First-principles data

Task: estimate the r²SCAN result for a neutral vacant Ba site in BaAlGe in P$\bar{6}$m2, #187 (24-atom supercell, referenced to the pure elements) (remark: doubtful: it includes the strain energy of another functional's geometry).
Answer: formation energy 2.76 eV

Q: What does PBEsol+DMFT give for ScAlNb$_2$O$_8$ in Cm, #8?
A: The largest lasting moment of a d shell in the paramagnet is 0.070 μB and the largest instantaneous moment of a d shell is 1.371 μB.

Task: estimate the DFT-LDA result for I substituting for Te (site 3 of 3) in Sr2GeTe4 in Ama2 (1 in 16) (remark: doubtful: it includes the strain energy of another functional's geometry).
Answer: substitution energy -0.53 eV

Q: What does r2SCAN+D3(BJ) give for neutral interstitial Cu in I in P2/c, #13 (32-atom supercell, referenced to the pure elements) (remark: doubtful: it includes the strain energy of another functional's geometry)?
A: The formation energy is 0.73 eV.

Q: What does OFR2 give for the (110) Ag$_5$SF$_4$ surface in I4/m, #87 (11.0 Å thick)?
A: The work function is 6.79 eV.

Q: What does vdW-DF-cx give for a neutral Zr antisite on the Pd site in ZrTi$_2$PdO in I4/mcm, #140 (cell size N$_{atoms}$ = 30)?
A: The density of states within about 0.4 eV of the Fermi level is 0.862 states/eV per atom.

Task: estimate the GGA-PBEsol result for ordered Ba$_2$CdAs$_{1.5}$P$_{0.5}$ in Cm, #8.
Answer: hole mass (harmonic mean over directions) 0.366 m_e and energy of mixing from Ba2CdAs2 and Ba2CdP2 in the Ibam structure 1.269 meV/atom

Q: What does HSE give for a neutral vanadium antisite on the Ta site (site 2 of 2) in TiTa$_2$VC$_3$ in R3m, #160 (28-atom supercell, referenced to the pure elements) (remark: doubtful: it includes the strain energy of another functional's geometry)?
A: The formation energy is 0.60 eV.

Task: estimate the SG4 result for a neutral vacant Ni site in TiV$_2$NiSi$_2$ in R$\bar{3}$m, #166 (cell size N$_{atoms}$ = 24).
Answer: density of states within about 0.4 eV of the Fermi level 1.038 states/eV per atom

Task: estimate the GGA-PBEsol result for the (100) La$_3$Cu$_2$Sn$_2$ surface in Immm, #71 (10.9 Å thick).
Answer: surface energy 1.15 J/m²

Q: What does DFT-LDA give for the (100) LaSc$_2$Ga$_2$ surface in I4/mmm, #139 (8.8 Å thick) (remark: doubtful: it includes the strain energy of another functional's geometry)?
A: The surface energy is 1.32 J/m².

Task: estimate the DFT-LDA result for the (010) surface of BaSr2FeO5 in Immm (11.7 Å film) (remark: doubtful).
Answer: work function 3.45 eV

Task: estimate the DFT-LDA result for Hg$_3$InGa$_2$Te$_3$I$_3$ in P31m, #157.
Answer: hole mass (harmonic mean over directions) 0.256 m_e, shear modulus (Hill average) 15.37 GPa, Young's modulus (Hill average) 40.20 GPa, highest zone-centre vibration of the computed cell 266.0 cm⁻¹ and Poisson's ratio (Hill average) 0.308

Q: What does r²SCAN give for the (110) NbW$_2$Mo surface in F$\bar{4}$3m, #216 (6.7 Å thick)?
A: The density of states within about 0.2 eV of the Fermi level is 0.977 states/eV per atom.

Q: What does SevenNet-0 (machine-learned potential) give for ordered Ba$_{1.5}$Ca$_{0.5}$CoNaN in Fmmm, #69?
A: The volume is 24.8 Å³ per atom.

Q: What does GGA-PBEsol give for Al substituting for Zn (next to 1 Se and 3 Te) in ordered Mg$_{0.25}$Zn$_{0.75}$Se$_{0.5}$Te$_{0.5}$ in P3m1, #156 (on 1 of 12 sublattice sites)?
A: The substitution energy is 0.88 eV.